Simulation summary

zinc blende GaAs, Ga–S defect pair (Ga(As)–S(As)), charge 0, spin 1/2, about C1 symmetry, nucleus: As with 4 Ga at 2.45 to 2.49 Å, 3.94 Å from the atom with the most spin
functional: HSE
remark: sensitive to the k-mesh; the isotropic part lacks core polarization; in a test radical the isotropic part was over 25% off the all-electron value
⁷⁵As principal hyperfine coupling constant of smallest magnitude: 36.6 MHz
intermediate-magnitude principal value of the ⁷⁵As hyperfine tensor: 39.4 MHz
arsenic-75 hyperfine tensor eigenvalue with the largest absolute value: 108 MHz